First-principles data

r2SCAN gives orthorhombic GdIr in Cmcm, no. 63 (remark: the magnetic order is undecided) a magnetic moment of 0.0 μB per atom.
r2SCAN+rVV10 predicts that OsAsP in P2/m has a magnetic moment of 0.0 μB per atom.
HSE06 gives tetragonal Ag₃Ga₃SiS₈ in P-4, no. 81 a magnetic moment of 0.0 μB per atom.
r2SCAN gives rhombohedral YInSe₂ in R-3m, no. 166 a magnetic moment of 0.0 μB per atom.
r2SCANh predicts that monoclinic GaAl₂N₃ in Cm, no. 8 has a magnetic moment of 0.0 μB per atom.
r2SCAN+rVV10 gives Rb4PbP2Se8 in Ibam a magnetic moment of 0.0 μB per atom.
r2SCAN gives hexagonal Mg₂RuSn in P6₃/mmc, no. 194 a magnetic moment of 0.0 μB per atom.
r2SCAN+rVV10 predicts that cubic CoAsS in P2₁3, no. 198 has a magnetic moment of 0.0 μB per atom.
r2SCAN+rVV10 gives orthorhombic SiAs₂ a magnetic moment of 0.0 μB per atom.
r2SCAN predicts that rhombohedral Y₈ThN₆ in R-3, no. 148 has a magnetic moment of 0.0 μB per atom.
r2SCAN+rVV10 gives cubic HfNiBi in F-43m, no. 216 a magnetic moment of 0.0 μB per atom.
r2SCAN predicts that cubic Ca₃Ru₄Ge₄ in I-43m, no. 217 has a magnetic moment of 0.0 μB per atom.